Q: What does r²SCAN+rVV10 give for wurtzite AlN co-doped with Mg (16.7% of cation sites) and Hf (16.7% of cation sites) ((0001) epitaxial film, +2% biaxial strain, alloy modeled by one Al₃₂Mg₈Hf₈N₄₈ SQS)?
A: The effective coordination number of Al is 3.9, the mean bond length of Al is 1.916 Å, the effective coordination number of Mg is 4.0, the mean bond length of Mg is 2.081 Å, the effective coordination number of Hf is 4.0 and the mean bond length of Hf is 2.060 Å.